gaseous FeBr2(CO)4, name: dibromotetracarbonyliron by B2GP-PLYP-D3(BJ)//ωB97X-D3(BJ) => electronic energy difference E(quintet) − E(singlet) 1.13 eV